Task: estimate the DFT (r2SCAN) result for a Ga atom (bonded to 4 O; 3.87 Å from the defect) at an O vacancy (charge 0; the missing O was bonded to 1 Ga and 2 Zn; nearest metals Ga at 1.5 Å, Zn at 1.7 Å, Zn at 2.8 Å, In at 3.1 Å and Ga at 3.6 Å) in amorphous InGaZnO4 with a low mass density of 4.75 g cm⁻³ (remark: such values missed their lab check; a learned potential made the glass).
Answer: NQCC C_Q for Ga-71 -9.2 MHz and EFG asymmetry parameter η 0.66

Q: What does DFT (r2SCAN) give for a Ga atom (neighbours O at 1.95, 1.97, 1.97, 1.98, 2.02 and 2.07 Å; nearest metal Ga at 2.84 Å; 3.64 Å from the defect) at an O vacancy (charge +2; the missing O was bonded to 1 In and 2 Ga; nearest metals In at 2.1 Å, Ga at 2.3 Å, Ga at 2.5 Å, Ga at 2.6 Å and Ga at 3.5 Å) in amorphous In-Ga-Zn-O (In:Ga:Zn = 2:3:1) (remark: such values missed their lab check; a learned potential made the glass; the sign means little, as η is near 1)?
A: The NQCC C_Q for Ga-71 is -6.1 MHz and the EFG asymmetry parameter η is 0.89.

Q: What does LAK on r²SCAN geometries give for a Ga atom (bonded to 4 O; 3.45 Å from the defect) at an O vacancy (charge 0; the missing O was bonded to 1 In, 1 Ga and 1 Zn; nearest metals Ga at 1.5 Å, Zn at 1.6 Å, In at 2.1 Å, In at 3.2 Å and In at 3.4 Å) in amorphous In-Ga-Zn-O (In:Ga:Zn = 4:2:3) (remark: such values missed their lab check; a learned potential made the glass; the sign means little, as η is near 1)?
A: The NQCC C_Q for Ga-71 is -8.9 MHz.

Task: estimate the LAK on r²SCAN geometries result for a Ga atom (bonded to 4 O; 3.97 Å from the defect) at an O vacancy holding one H (charge +1; as H on metal; the missing O was bonded to 2 In and 1 Ga; nearest metals In at 2.1 Å, In at 2.1 Å, Ga at 2.8 Å, Zn at 3.7 Å and Ga at 3.9 Å) in amorphous In-Ga-Zn-O (In:Ga:Zn = 2:1:1) (remark: such values missed their lab check; a learned potential made the glass; includes a lasting rearrangement of the glass).
Answer: NQCC C_Q for Ga-71 26.1 MHz